According to HSE06 hybrid DFT, trigonal Al4HfSi2C6 (P-3m1, #164) has a calculated minimum direct band gap of 0.84 eV and a calculated band-gap energy (incl. SOC) of 0.13 eV.